Calculated properties

We ran ωB97M-V//ωB97X-D3(BJ) on the gas-phase ion-pair formation e⁻ + BMe2(OEt) → BMe(OEt)⁺ + CH3⁻ + e⁻ (remark: not checked against measurements) and found that its thermochemical threshold energy at 0 K is 9.81 eV.
We ran r²SCAN + Landauer transport on the Rh/TiN/Rh sandwich with fcc (111) metal and a 7-plane, Ti-terminated B1 TiN(111) interlayer (stack listed bottom to top, 9:7:9 surface unit cells, maximum strain 1.2%, twist between close-packed rows of successive crystals 19° then 19°, leads twinned) (remark: this method missed its lab check on sharp joins of pure metals; an idealized interface) and found that its specific resistance is 1.59 fΩ m², its mean electron reflection probability is 77.8 % and its Landauer conductance per area is 0.4878 ×10¹⁵ S/m².
When the reaction Rh(acac)(cod)* → Rh(cod)* + acac* on Rh(111) precovered with 3.8 NH per nm² (1.57 nm² cell, acac: acetylacetonate, cod: 1,5-cyclooctadiene) is calculated with harmonic transition-state theory on rev-vdW-DF2 (remark: this method missed its lab check on clean surfaces' barriers; any barrier to entering the layer is left out; DFT didn't follow the whole path; may be too fast, as any rise to the separated fragments isn't counted), the log10 of the reaction probability per collision from the gas (300 °C, if the layer doesn't block it) is 0.0.
We ran r²SCAN+rVV10 with HSE06 band edges on $\mathrm{Hf_{In}}$ in zinc-blende indium(III) arsenide (best-case growth conditions for incorporation, μ_Hf = -2.06 eV and μ_In = -0.44 eV with the elemental standard states as zero) (remark: not checked against measurements) and found that its formation energy with Fermi level at valence band top (charge +1) is 0.95 eV and its formation energy with Fermi level in mid gap is 1.16 eV.
We ran rev-vdW-DF2 on Ni(CH$_{3}$CH(CH$_{3}$)NCHCNCH(CH$_{3}$)CH$_{3}$)(ads) on NiSi$_{2}$(111) with outermost Si layer and found that its Ni-N bond length within the adsorbate is 1.96 Å.
When dissociative ionization of gaseous ZnCl$_{2}$(C$_{2}$H$_{4}$) into ZnCl(C$_{2}$H$_{4}$) + Cl⁺ + 2 e⁻ by electron impact is calculated with CCSD(T)//ωB97X-D3(BJ) (remark: not checked against measurements), the thermochemical threshold energy at 0 K is 17.20 eV.
We ran RPBE at r²SCAN's lattice on $\mathrm{S_{O}}$-$\mathrm{Sr_{Hf}}$ in monoclinic hafnium dioxide in P2$_{1}$/c (charge +4, at a 3-fold site of O, C1 symmetry, local vibrational mode: the highest of 3, mainly a stretch of O-S) (remark: its lab check passed, but had no case like this) and found that its harmonic wavenumber is 906 cm-1.
We ran PBE0-D3(BJ)//ωB97X-D3(BJ) on the dissociative (e,2e) ionization of gas-phase Ga(O$_{2}$CH) to Ga⁺ and neutral O$_{2}$CH (remark: not checked against measurements) and found that its thermochemical threshold energy at 0 K is 10.65 eV.
When $\mathrm{Mo_{Al}}$ in L12 scandium trialuminide is calculated with r2SCAN (remark: not checked against measurements), the lowest principal value of the elastic dipole (positive if it expands the crystal) is -0.2 eV, the middle principal value of the elastic dipole (positive if it expands the crystal) is -0.2 eV and the highest principal value of the elastic dipole (positive if it expands the crystal) is 4.9 eV.
When SiHCl$_{3}$* → SiHCl$_{2}$* + Cl* on the Si-terminated tetragonal WSi$_{2}$(112) surface is calculated with r²SCAN+rVV10//rev-vdW-DF2 (remark: the same calculation in rev-vdW-DF2 missed its lab check), the activation barrier from the adsorbed reactant is 0.63 eV and the energy of the transition state relative to the gas-phase reactant is 0.21 eV.
We ran r2SCAN on V_O + H near the interface of a-Al$_{2}$O$_{3}$ on a-InGa$_{3}$Zn$_{2}$O$_{8}$ (2.6 Å into the a-InGa$_{3}$Zn$_{2}$O$_{8}$ from interface 1) (remark: one site in one model; shallow levels aren't counted; the passivant doesn't stay bonded at the defect; includes a wider rearrangement of the stack) and found that its stable charge across the gap of amorphous InGa3Zn2O8 is 3 e.
We ran r²SCAN ΔSCF on r²SCAN+rVV10 geometries on a C atom (bonded to 4 C) of intact adsorbed dicobalt hexacarbonyl tert-butylacetylene on bare amorphous InGaZnO4 (coverage 0.86 per nm²) (remark: not checked against measurements; one small patch, and a learned potential made the glass) and found that its core-level C 1s binding-energy shift (relative to C bonded to 4 C in gaseous CCTBA) is -0.23 eV, its initial-state part of the C 1s shift (relative to C bonded to 4 C in gaseous CCTBA) is 0.55 eV and its final-state (screening) part of the C 1s shift (relative to C bonded to 4 C in gaseous CCTBA) is -0.78 eV.